Crystal	Space group	Method	Formation energy from the elements [eV/atom]
orthorhombic As3 Cu4 La4 P1	Imm2, No. 44	PET-OMat-S (machine-learned potential)	-1.0
hexagonal Ge1 N3 Ti4	P63/mmc, No. 194	r²SCAN	-1.6